{"formula": "AlB6P7", "sg": "R3", "xc": "PBEsol", "energy of formation [eV/atom]": -0.3}